With r²SCAN, we obtain for an O atom (neighbours Ga at 1.86 Å (which has 4 O), Ga at 1.89 Å (3 O), Ga at 1.90 Å (4 O); 2.96 Å from the defect) at an O vacancy (charge +1; the missing O was bonded to 2 Ga and 2 Zn; nearest metals Ga at 1.8 Å, Zn at 2.0 Å, Zn at 2.2 Å, Ga at 2.3 Å and Ga at 3.2 Å) in amorphous Ga-Zn-O with Ga:Zn = 5:1 (remark: a learned potential made the glass; this form is never the stable one in HSE06) a s-projected atomic spin population (PAW sphere) of 0.008 electrons and a p-orbital spin population in the atom's PAW sphere of 0.043 electrons.

Calculations on an O atom (neighbours Zn at 2.10 Å (which has 4 O), In at 2.11 Å (5 O), In at 2.16 Å (6 O), In at 2.25 Å (5 O); 2.43 Å from the defect) at interstitial H (charge 0; as H on metal; nearest metals Zn at 1.8 Å, Zn at 1.8 Å, In at 2.9 Å, In at 3.0 Å and Zn at 3.2 Å) in amorphous In-Zn-O with In:Zn = 1:1 with r²SCAN (remark: a learned potential made the glass; the structure isn't a minimum in HSE06; this form is never the stable one in HSE06) yield a s-projected atomic spin population (PAW sphere) of 0.003 electrons and a p-orbital spin population in the atom's PAW sphere of 0.076 electrons.

Calculations on an O atom (neighbours In at 2.07 Å (which has 4 O), Ga at 2.07 Å (5 O), Zn at 2.09 Å (4 O), Zn at 2.13 Å (3 O); 2.93 Å from the defect) at an O vacancy (charge +1; the missing O was bonded to 1 In and 2 Zn; nearest metals Zn at 1.7 Å, In at 2.2 Å, Zn at 2.3 Å, Zn at 3.7 Å and In at 4.0 Å) in amorphous InGaZnO4 of low density (5.24 g/cm³) with r²SCAN (remark: a learned potential made the glass; this form is never the stable one in HSE06) yield a s-projected atomic spin population (PAW sphere) of 0.003 electrons and a p-orbital spin population in the atom's PAW sphere of 0.042 electrons.

With r²SCAN, we obtain for an In atom (neighbours O at 2.11, 2.12, 2.15, 2.20 and 2.58 Å; nearest metal Ga at 2.93 Å; 2.09 Å from the defect) at an O vacancy holding one H (charge 0; as H on metal; the missing O was bonded to 1 In and 2 Ga; nearest metals Ga at 1.9 Å, In at 2.1 Å, Ga at 2.1 Å, Ga at 3.1 Å and Ga at 3.6 Å) in amorphous In-Ga oxide (In:Ga = 1:5) (remark: a learned potential made the glass; this form is never the stable one in HSE06) a s-projected atomic spin population (PAW sphere) of 0.053 electrons, a p-orbital spin population in the atom's PAW sphere of 0.040 electrons and an on-site d spin population (PAW sphere) of 0.010 electrons.

Calculations on an O atom (neighbours Zn at 2.10 Å (which has 4 O), In at 2.13 Å (6 O), In at 2.17 Å (4 O), In at 2.18 Å (6 O); 3.39 Å from the defect) at an O vacancy (charge +1; the missing O was bonded to 1 In and 2 Zn; nearest metals Zn at 1.8 Å, In at 1.8 Å, Zn at 1.9 Å, Ga at 3.5 Å and Ga at 3.7 Å) in amorphous In-Ga-Zn oxide (In:Ga:Zn = 1:2:1) with LAK on r2SCAN geometries (remark: a learned potential made the glass; this form is never the stable one in HSE06) yield a s-projected atomic spin population (PAW sphere) of 0.007 electrons and a p-orbital spin population in the atom's PAW sphere of 0.059 electrons.

With HSE06 on r2SCAN geometries, we obtain for an O atom (neighbours Ga at 2.11 Å (which has 5 O), Ga at 2.13 Å (5 O), Ga at 2.24 Å (6 O); H at 0.979 Å; 0.98 Å from the defect) at interstitial H (charge 0; as a hydroxyl; nearest metals Ga at 2.2 Å, Ga at 2.6 Å, Ga at 2.7 Å, Ga at 2.7 Å and Ga at 2.7 Å) in amorphous-phase Ga2O3 (remark: a learned potential made the glass; this form is never the stable one in HSE06) a s-projected atomic spin population (PAW sphere) of 0.004 electrons and a p-orbital spin population in the atom's PAW sphere of 0.048 electrons.

With LAK on r2SCAN geometries, we obtain for a Zn atom (neighbours O at 1.92, 1.95, 1.98 and 1.99 Å; nearest metal Ga at 2.86 Å; 4.09 Å from the defect) at an O vacancy holding one H (charge 0; as H on metal; the missing O was bonded to 3 Ga; nearest metals Ga at 1.7 Å, Ga at 2.0 Å, Ga at 2.1 Å, Ga at 3.4 Å and Ga at 3.6 Å) in amorphous 1:3:2 indium-gallium-zinc oxide (remark: a learned potential made the glass; this form is never the stable one in HSE06) a s-projected atomic spin population (PAW sphere) of 0.003 electrons, a p-orbital spin population in the atom's PAW sphere of 0.003 electrons and an on-site d spin population (PAW sphere) of 0.001 electrons.

With LAK on r2SCAN geometries, we obtain for an O atom (neighbours Zn at 1.91 Å (which has 4 O), Zn at 2.00 Å (4 O), In at 2.21 Å (6 O), In at 2.48 Å (7 O); 2.75 Å from the defect) with the most spin in its sphere at interstitial H (charge 0; as H on metal; nearest metals Zn at 1.7 Å, Zn at 1.8 Å, Zn at 2.9 Å, In at 3.1 Å and Zn at 3.2 Å) in amorphous In-Zn oxide (In:Zn = 1:2) (remark: a learned potential made the glass; this form is never the stable one in HSE06) a s-projected atomic spin population (PAW sphere) of 0.005 electrons and a p-orbital spin population in the atom's PAW sphere of 0.169 electrons.

Calculations on an H atom (neighbours In at 1.88 Å (which has 5 O), In at 1.93 Å (5 O); nearest O at 2.80 and 2.83 Å) at an O vacancy holding one H (charge 0; as H on metal; the missing O was bonded to 2 In and 1 Ga; nearest metals In at 1.9 Å, In at 2.0 Å, Ga at 2.7 Å, In at 3.4 Å and In at 3.6 Å) in amorphous In-Ga oxide (In:Ga = 2:1) with r²SCAN (remark: a learned potential made the glass; it may ionize in a larger cell; this form is never the stable one in HSE06) yield a s-projected atomic spin population (PAW sphere) of 0.006 electrons.

With HSE06 on r2SCAN geometries, we obtain for an In atom (neighbours O at 2.01, 2.11, 2.11 and 2.19 Å; nearest metal In at 3.05 Å; 2.18 Å from the defect) with the most spin in its sphere at an O vacancy (charge +1; the missing O was bonded to 4 In; nearest metals In at 2.2 Å, In at 2.2 Å, In at 2.3 Å, In at 2.3 Å and In at 3.4 Å) in amorphous 10:1:1 indium-gallium-zinc oxide (remark: a learned potential made the glass; it may ionize in a larger cell; this form is never the stable one in HSE06) a s-projected atomic spin population (PAW sphere) of 0.057 electrons, a p-orbital spin population in the atom's PAW sphere of 0.042 electrons and an on-site d spin population (PAW sphere) of 0.007 electrons.

Calculations on an In atom (neighbours O at 2.06, 2.11, 2.14, 2.23, 2.29 and 2.40 Å; nearest metal Ga at 2.99 Å; 5.51 Å from the defect) at an O vacancy (charge +1; the missing O was bonded to 2 In and 1 Ga; nearest metals In at 2.0 Å, Ga at 3.1 Å, In at 3.1 Å, Ga at 3.2 Å and Ga at 3.2 Å) in amorphous In-Ga-O with In:Ga = 1:1 with r²SCAN (remark: a learned potential made the glass; this form is never the stable one in HSE06) yield a s-projected atomic spin population (PAW sphere) of 0.002 electrons, a p-orbital spin population in the atom's PAW sphere of 0.001 electrons and an on-site d spin population (PAW sphere) of 0.001 electrons.

With r²SCAN, we obtain for an O atom (neighbours Ga at 1.82 Å (which has 4 O), Ga at 1.90 Å (5 O), In at 2.40 Å (6 O), In at 2.45 Å (4 O); 2.19 Å from the defect) at an O vacancy (charge +1; the missing O was bonded to 2 In, 1 Ga and 1 Zn; nearest metals In at 1.7 Å, In at 1.9 Å, Ga at 2.2 Å, Zn at 3.0 Å and Ga at 3.4 Å) in amorphous 3:1:2 indium-gallium-zinc oxide (remark: a learned potential made the glass; it may ionize in a larger cell; this form is never the stable one in HSE06) a s-projected atomic spin population (PAW sphere) of 0.008 electrons and a p-orbital spin population in the atom's PAW sphere of 0.070 electrons.

With HSE06 on r2SCAN geometries, we obtain for a Ga atom (neighbours O at 1.83, 1.88 and 1.89 Å; nearest metal Zn at 2.84 Å; 1.58 Å from the defect) with the most spin in its sphere at an O vacancy (charge +1; the missing O was bonded to 1 In and 2 Ga; nearest metals Ga at 1.6 Å, Ga at 2.0 Å, In at 2.5 Å, Zn at 3.4 Å and Zn at 3.5 Å) in amorphous In-Ga-Zn oxide (In:Ga:Zn = 2:1:2) (remark: a learned potential made the glass; the structure isn't a minimum in HSE06; it may ionize in a larger cell; this form is never the stable one in HSE06) a s-projected atomic spin population (PAW sphere) of 0.146 electrons, a p-orbital spin population in the atom's PAW sphere of 0.131 electrons and an on-site d spin population (PAW sphere) of 0.004 electrons.

Calculations on an O atom (neighbours Ga at 1.92 Å (which has 5 O), In at 2.12 Å (6 O), In at 2.12 Å (4 O); 4.43 Å from the defect) at an O vacancy holding one H (charge 0; as H on metal; the missing O was bonded to 1 In and 2 Ga; nearest metals Ga at 1.6 Å, Ga at 1.7 Å, In at 2.9 Å, Ga at 3.1 Å and Ga at 3.2 Å) in amorphous In-Ga-O with In:Ga = 1:2 with HSE06 on r2SCAN geometries (remark: a learned potential made the glass; this form is never the stable one in HSE06) yield a s-projected atomic spin population (PAW sphere) of 0.006 electrons and a p-orbital spin population in the atom's PAW sphere of 0.055 electrons.

Calculations on a Zn atom (neighbours O at 1.92, 1.95 and 1.98 Å; H at 1.63 Å; nearest metal Zn at 2.82 Å; 1.63 Å from the defect) at an O vacancy holding two H (charge +1; as two H on metals; the missing O was bonded to 1 In and 3 Zn; nearest metals Zn at 1.9 Å, Zn at 2.1 Å, Zn at 2.2 Å, In at 2.4 Å and Zn at 3.0 Å) in amorphous In-Zn-O with In:Zn = 1:3 with r²SCAN (remark: a learned potential made the glass; the structure isn't a minimum in HSE06; this form is never the stable one in HSE06) yield a s-projected atomic spin population (PAW sphere) of 0.006 electrons, a p-orbital spin population in the atom's PAW sphere of 0.018 electrons and an on-site d spin population (PAW sphere) of 0.020 electrons.

With LAK on r2SCAN geometries, we obtain for an In atom (neighbours O at 2.05, 2.09, 2.13, 2.34 and 2.38 Å; nearest metal Ga at 3.18 Å; 2.23 Å from the defect) at an O vacancy (charge +1; the missing O was bonded to 2 In and 2 Ga; nearest metals Ga at 1.8 Å, Ga at 2.1 Å, In at 2.2 Å, In at 2.5 Å and Zn at 3.3 Å) in amorphous 2:3:1 indium-gallium-zinc oxide (remark: a learned potential made the glass; this form is never the stable one in HSE06) a s-projected atomic spin population (PAW sphere) of 0.004 electrons, a p-orbital spin population in the atom's PAW sphere of 0.002 electrons and an on-site d spin population (PAW sphere) of 0.002 electrons.

With LAK on r2SCAN geometries, we obtain for a Zn atom (neighbours O at 1.96, 1.98, 2.03 and 2.03 Å; nearest metal Zn at 3.08 Å; 2.02 Å from the defect) at an O vacancy (charge +1; the missing O was bonded to 2 Ga and 1 Zn; nearest metals Ga at 1.5 Å, Ga at 1.8 Å, Zn at 2.0 Å, In at 3.2 Å and Zn at 3.2 Å) in amorphous 1:1:2 indium-gallium-zinc oxide (remark: a learned potential made the glass; the structure isn't a minimum in HSE06; this form is never the stable one in HSE06) a s-projected atomic spin population (PAW sphere) of -0.004 electrons, a p-orbital spin population in the atom's PAW sphere of -0.002 electrons and an on-site d spin population (PAW sphere) of 0.011 electrons.

Calculations on a Zn atom (neighbours O at 1.89, 1.97 and 2.01 Å; nearest metal Zn at 2.58 Å; 2.1 Å from the defect) at an O vacancy (charge +1; the missing O was bonded to 4 Zn; nearest metals Zn at 1.6 Å, Zn at 2.1 Å, Zn at 2.7 Å, Zn at 2.7 Å and Ga at 3.2 Å) in amorphous Ga-Zn-O with Ga:Zn = 1:5 with r²SCAN (remark: a learned potential made the glass; this form is never the stable one in HSE06) yield a s-projected atomic spin population (PAW sphere) of 0.053 electrons, a p-orbital spin population in the atom's PAW sphere of 0.061 electrons and an on-site d spin population (PAW sphere) of 0.006 electrons.

Calculations on an In atom (neighbours O at 2.05, 2.07, 2.11, 2.18, 2.58 and 2.58 Å; nearest metal In at 3.32 Å; 3.31 Å from the defect) at interstitial H (charge 0; as H on metal; nearest metals Zn at 1.7 Å, Zn at 2.3 Å, Ga at 2.9 Å, Ga at 3.2 Å and Ga at 3.3 Å) in amorphous 3:2:1 indium-gallium-zinc oxide with LAK on r2SCAN geometries (remark: a learned potential made the glass; the structure isn't a minimum in HSE06; this form is never the stable one in HSE06) yield a s-projected atomic spin population (PAW sphere) of -0.001 electrons, a p-orbital spin population in the atom's PAW sphere of -0.001 electrons and an on-site d spin population (PAW sphere) of 0.000 electrons.

With HSE06 on r2SCAN geometries, we obtain for a Ga atom (neighbours O at 1.83, 1.93, 1.98, 2.13 and 2.16 Å; nearest metal Ga at 2.99 Å; 3.9 Å from the defect) at an O vacancy (charge +1; the missing O was bonded to 2 Ga and 2 Zn; nearest metals Ga at 1.8 Å, Ga at 1.8 Å, Zn at 2.3 Å, Zn at 2.4 Å and Zn at 3.5 Å) in amorphous Ga-Zn-O with Ga:Zn = 1:1 (remark: a learned potential made the glass; this form is never the stable one in HSE06) a s-projected atomic spin population (PAW sphere) of 0.006 electrons, a p-orbital spin population in the atom's PAW sphere of 0.004 electrons and an on-site d spin population (PAW sphere) of 0.000 electrons.

With LAK on r2SCAN geometries, we obtain for an In atom (neighbours O at 2.04, 2.11, 2.15, 2.17, 2.24 and 2.25 Å; nearest metal Zn at 2.91 Å; 3.69 Å from the defect) at interstitial H (charge 0; as H on metal; nearest metals Zn at 1.7 Å, In at 1.9 Å, In at 3.4 Å, In at 3.5 Å and Zn at 3.6 Å) in amorphous In-Ga-Zn oxide (In:Ga:Zn = 3:1:1) (remark: a learned potential made the glass; the structure isn't a minimum in HSE06; this form is never the stable one in HSE06) a s-projected atomic spin population (PAW sphere) of -0.002 electrons, a p-orbital spin population in the atom's PAW sphere of -0.003 electrons and an on-site d spin population (PAW sphere) of 0.001 electrons.

Calculations on an In atom (neighbours O at 2.10, 2.14, 2.18, 2.19 and 2.28 Å; nearest metal Ga at 2.97 Å; 5.08 Å from the defect) at an O vacancy (charge +1; the missing O was bonded to 1 In and 2 Ga; nearest metals In at 1.6 Å, Ga at 2.6 Å, Ga at 3.1 Å, Zn at 3.3 Å and Ga at 3.4 Å) in amorphous 1:4:1 indium-gallium-zinc oxide with HSE06 on r2SCAN geometries (remark: a learned potential made the glass; this form is never the stable one in HSE06) yield a s-projected atomic spin population (PAW sphere) of 0.002 electrons, a p-orbital spin population in the atom's PAW sphere of 0.000 electrons and an on-site d spin population (PAW sphere) of 0.000 electrons.

With HSE06 on r2SCAN geometries, we obtain for an O atom (neighbours Zn at 1.93 Å (which has 3 O), In at 2.18 Å (5 O), In at 2.22 Å (5 O), In at 2.24 Å (5 O); 2.61 Å from the defect) at an O vacancy (charge +1; the missing O was bonded to 2 In and 2 Zn; nearest metals Zn at 2.0 Å, Zn at 2.0 Å, In at 2.5 Å, In at 2.7 Å and Zn at 2.8 Å) in amorphous 5:1:3 indium-gallium-zinc oxide (remark: a learned potential made the glass; it may ionize in a larger cell; this form is never the stable one in HSE06) a s-projected atomic spin population (PAW sphere) of 0.006 electrons and a p-orbital spin population in the atom's PAW sphere of 0.031 electrons.

With r²SCAN, we obtain for a Zn atom (neighbours O at 1.92, 2.03 and 2.06 Å; H at 1.70 Å; nearest metal Zn at 3.16 Å; 1.7 Å from the defect) at an O vacancy holding one H (charge 0; as H on metal; the missing O was bonded to 4 Zn; nearest metals Zn at 2.0 Å, Zn at 2.0 Å, Zn at 2.0 Å, Zn at 2.2 Å and Zn at 3.2 Å) in amorphous 1:3:6 indium-gallium-zinc oxide (remark: a learned potential made the glass; it may ionize in a larger cell; this form is never the stable one in HSE06) a s-projected atomic spin population (PAW sphere) of 0.007 electrons, a p-orbital spin population in the atom's PAW sphere of 0.009 electrons and an on-site d spin population (PAW sphere) of 0.004 electrons.

Calculations on an In atom (neighbours O at 2.06, 2.06, 2.20, 2.22, 2.37 and 2.58 Å; nearest metal Ga at 3.05 Å; 4.5 Å from the defect) at an O vacancy (charge +1; the missing O was bonded to 3 In and 1 Ga; nearest metals Ga at 1.7 Å, In at 1.9 Å, In at 2.4 Å, In at 3.2 Å and Ga at 3.4 Å) in amorphous In-Ga-O with In:Ga = 3:1 with HSE06 on r2SCAN geometries (remark: a learned potential made the glass; it may ionize in a larger cell; this form is never the stable one in HSE06) yield a s-projected atomic spin population (PAW sphere) of 0.006 electrons, a p-orbital spin population in the atom's PAW sphere of 0.003 electrons and an on-site d spin population (PAW sphere) of 0.002 electrons.

Calculations on an H atom (neighbours Zn at 1.72 Å (which has 5 O), Ga at 1.95 Å (4 O); nearest O at 2.28 and 2.29 Å) with the most spin in its sphere at interstitial H (charge 0; as H on metal; nearest metals Zn at 1.7 Å, Ga at 1.9 Å, Ga at 2.7 Å, Zn at 2.9 Å and Ga at 2.9 Å) in amorphous Ga-Zn-O with Ga:Zn = 1:2 with HSE06 on r2SCAN geometries (remark: a learned potential made the glass; the structure isn't a minimum in HSE06; this form is never the stable one in HSE06) yield a s-projected atomic spin population (PAW sphere) of 0.247 electrons.

Calculations on a Zn atom (neighbours O at 1.89, 1.93, 2.03, 2.13 and 2.34 Å; nearest metal Ga at 2.86 Å; 4.34 Å from the defect) at interstitial H (charge 0; as H on metal; nearest metals Ga at 1.9 Å, Zn at 2.6 Å, Ga at 2.7 Å, Ga at 2.8 Å and In at 2.9 Å) in amorphous 2:1:1 indium-gallium-zinc oxide with LAK on r2SCAN geometries (remark: a learned potential made the glass; this form is never the stable one in HSE06) yield a s-projected atomic spin population (PAW sphere) of -0.002 electrons, a p-orbital spin population in the atom's PAW sphere of 0.000 electrons and an on-site d spin population (PAW sphere) of 0.008 electrons.

With r²SCAN, we obtain for a Zn atom (neighbours O at 1.94, 1.95 and 2.00 Å; nearest metal Ga at 2.94 Å; 2.58 Å from the defect) at an O vacancy (charge +1; the missing O was bonded to 2 Ga and 2 Zn; nearest metals Ga at 2.2 Å, Ga at 2.3 Å, Zn at 2.4 Å, Zn at 2.6 Å and Ga at 3.5 Å) in amorphous Ga-Zn-O with Ga:Zn = 2:1 (remark: a learned potential made the glass; this form is never the stable one in HSE06) a s-projected atomic spin population (PAW sphere) of 0.018 electrons, a p-orbital spin population in the atom's PAW sphere of 0.022 electrons and an on-site d spin population (PAW sphere) of 0.014 electrons.

Calculations on an In atom (neighbours O at 2.08, 2.15, 2.23 and 2.43 Å; H at 2.02 Å; nearest metal Zn at 3.04 Å; 2.02 Å from the defect) at an O vacancy holding one H (charge 0; as H on metal; the missing O was bonded to 2 In and 1 Zn; nearest metals Zn at 1.8 Å, In at 2.1 Å, In at 2.3 Å, In at 3.4 Å and Zn at 3.4 Å) in amorphous 2:1:3 indium-gallium-zinc oxide with LAK on r2SCAN geometries (remark: a learned potential made the glass; it may ionize in a larger cell; this form is never the stable one in HSE06) yield a s-projected atomic spin population (PAW sphere) of 0.056 electrons, a p-orbital spin population in the atom's PAW sphere of 0.041 electrons and an on-site d spin population (PAW sphere) of 0.007 electrons.